Computed values

## PdP₄F₁₂ [I4̄3m], Liᵢ
the study of a defect (r2SCAN+rVV10, against HSE06's band edges) results
defect's formation energy in mid-gap, under the growth that favours it: 2.88 eV

## wurtzite SiC, Al_Si
the study of a defect (r2SCAN, against HSE06's band edges) results
defect's formation energy in mid-gap, under the growth that favours it: 0.44 eV

## Bi3InO6 [R-3], interstitial Zn
the study of a defect (r2SCAN, against HSE06's band edges) results
defect's formation energy in mid-gap, under the growth that favours it: 1.50 eV
interstitial's formation energy in mid-gap, from its element: 0.37 eV

## MgHg4S5 [I-4m2], interstitial C
the study of a defect (r2SCAN+rVV10, against HSE06's band edges) results
defect's formation energy in mid-gap, under the growth that favours it: 2.31 eV
interstitial's formation energy in mid-gap, from its element: 2.31 eV

## AgCd₂AlTe₄ [I4̄2m], Sᵢ
the study of a defect (r2SCAN+rVV10, against HSE06's band edges) results
defect's formation energy in mid-gap, under the growth that favours it: 1.76 eV
interstitial's formation energy in mid-gap, from its element: 0.64 eV

## ordered Mg₀.₈Cd₀.₂Se [P3m1], Cu_Mg
the study of a defect (r2SCAN+rVV10, against HSE06's band edges) results
defect's formation energy in mid-gap, under the growth that favours it: 0.47 eV

## MoSeS [P3̄m1], vanadium substituting for Mo
the study of a defect (r2SCAN+rVV10, against HSE06's band edges) results
defect's formation energy in mid-gap, under the growth that favours it: -0.17 eV

## Cd₂SnSiP₄ [I4̄], Ge_P
the study of a defect (r2SCAN, against HSE06's band edges) results
defect's formation energy in mid-gap, under the growth that favours it: 1.02 eV
defect's formation energy in mid-gap on its cheapest site, under the growth that favours it: 1.02 eV

## BaCaSi [Pnma], Nᵢ
the study of a defect (r2SCAN, against HSE06's band edges) results
defect's formation energy in mid-gap, under the growth that favours it: 0.98 eV
interstitial's formation energy in mid-gap, from its element: -1.24 eV

## ordered Mg₀.₅Zn₀.₅Se [P4̄m2], Na_Mg
the study of a defect (r2SCAN+rVV10, against HSE06's band edges, with one trapped carrier's self-interaction removed) results
defect's formation energy in mid-gap, under the growth that favours it: 0.54 eV

## HfSe₂ [P3̄m1], Hᵢ
the study of a defect (r2SCAN+rVV10, against HSE06's band edges) results
defect's formation energy in mid-gap, under the growth that favours it: 1.46 eV

## Sr₂Sc₂O₅ [C2/m], Mg_Sc
the study of a defect (r2SCAN, against HSE06's band edges) results
defect's formation energy in mid-gap, under the growth that favours it: -0.39 eV

## pyrochlore Sc₂Si₂O₇, Sᵢ
the study of a defect (r2SCAN, against HSE06's band edges) results
defect's formation energy in mid-gap, under the growth that favours it: 7.99 eV
interstitial's formation energy in mid-gap, from its element: 7.99 eV

## 2H-WS₂, Cl_S
the study of a defect (r2SCAN+rVV10, against HSE06's band edges) results
defect's formation energy in mid-gap, under the growth that favours it: 1.26 eV

## Sr₃W₂O₉ [C2/c], Brᵢ
the study of a defect (r2SCAN, against HSE06's band edges) results
defect's formation energy in mid-gap, under the growth that favours it: 4.83 eV
interstitial's formation energy in mid-gap, from its element: 3.75 eV

## Cd₃BeSe₄ [P4̄3m], As_Se
the study of a defect (r2SCAN+rVV10, against HSE06's band edges, with one trapped carrier's self-interaction removed) results
defect's formation energy in mid-gap, under the growth that favours it: 0.87 eV

## Ag₂GeO₃ [P2₁2₁2₁], Liᵢ
the study of a defect (r2SCAN, against HSE06's band edges) results
defect's formation energy in mid-gap, under the growth that favours it: 1.02 eV
interstitial's formation energy in mid-gap, from its element: -2.45 eV

## InGa₂As₃ [Cc], Mg_In
the study of a defect (r2SCAN+rVV10, against HSE06's band edges) results
defect's formation energy in mid-gap, under the growth that favours it: 0.35 eV
defect's formation energy in mid-gap on its cheapest site, under the growth that favours it: 0.35 eV

## alpha-Bi₂Mo₃O₁₂, Clᵢ
the study of a defect (r2SCAN, against HSE06's band edges) results
defect's formation energy in mid-gap, under the growth that favours it: 1.95 eV
interstitial's formation energy in mid-gap, from its element: 0.75 eV

## La4Ti3O12 [R-3], interstitial N
the study of a defect (r2SCAN, against HSE06's band edges) results
defect's formation energy in mid-gap, under the growth that favours it: 5.15 eV
interstitial's formation energy in mid-gap, from its element: 4.12 eV

## rock-salt BaO [Fm3̄m], Liᵢ
the study of a defect (r2SCAN, against HSE06's band edges) results
defect's formation energy in mid-gap, under the growth that favours it: -0.09 eV
interstitial's formation energy in mid-gap, from its element: -0.33 eV

## Ba3SnO4 [Pmn21], Cs on Ba's site
the study of a defect (r2SCAN, against HSE06's band edges, with one trapped carrier's self-interaction removed) results
defect's formation energy in mid-gap, under the growth that favours it: 0.31 eV

## Ag₂Al₂SeS₃ [C2], Pd_Al
the study of a defect (r2SCAN, against HSE06's band edges) results
defect's formation energy in mid-gap, under the growth that favours it: 2.09 eV

## ordered GaSb₀.₇₅As₀.₂₅ [P4̄3m], Cdᵢ
the study of a defect (r2SCAN+rVV10, against HSE06's band edges) results
defect's formation energy in mid-gap, under the growth that favours it: 1.87 eV
interstitial's formation energy in mid-gap, from its element: 1.87 eV